First-principles data

alpha-cristobalite SiO<sub>2</sub> (101) surface carrying 4.9 × 10¹⁴ single silanols/cm², band of the antisymmetric deformation of CH3 bonded to O (4 modes per cell) at the reacting site after the step O-Hf(OMe)3* + H2O → O-Hf(OH)(OMe)2* + MeOH (earlier: Hf(OMe)4 monomer binds at O-H and loses OMe as MeOH), 1.6 nm² cell
functional: GGA-PBEsol
remark: not checked against measurements; the product may have lower forms
infrared intensity (per cell, field normal to the surface): 4.9 km/mol